Calculated properties

At the HSE level, Si_i in AlN (aluminium nitride) shows a closest silicon–nitrogen distance, charge state +2 of 1.78 Å, a closest silicon–nitrogen distance, charge state 0 of 1.67 Å, a closest silicon–nitrogen distance, charge state -1 of 1.72 Å and a closest silicon–nitrogen distance, charge state -2 of 1.80 Å.

At the HSE level, Si_i in monoclinic InAl7N8 [Cm, monoclinic] (alloy with an ordered atomic arrangement) (remark: the guest may have taken a host atom's site) shows a closest silicon–nitrogen distance, charge state +4 of 1.74 Å.

At the HSE level, interstitial Si in wurtzite GaN [P63mc] shows a closest silicon–nitrogen distance, charge state +4 of 1.72 Å, a closest silicon–nitrogen distance, charge state +2 of 1.80 Å and a closest silicon–nitrogen distance, charge state 0 of 1.64 Å.